Simulation summary

Mg2ScWSO5 (P1) by PET-OMAD-S (machine-learned potential) -> bulk modulus 142 GPa
Ba₂Ag₅YSe₅S (Cm) by r²SCAN+rVV10 -> mean electron effective mass 0.54 electron masses
NbRuIrCo (Pmmm), +0.8% biaxial strain in the (001) plane by DFT (r2SCAN) (remark: without LO-TO splitting) -> highest zone-center phonon frequency 201 cm⁻¹
ZrCo₂P₂ (I4/mmm) by DFT (PBEsol) -> elastic constant C13 157.0 GPa, elastic constant C33 358.9 GPa, elastic constant C44 106.1 GPa, largest spin moment on one atom 0.488 μB, Poisson's ratio (Hill average) 0.279, longitudinal speed of sound in a polycrystal 7.093 km/s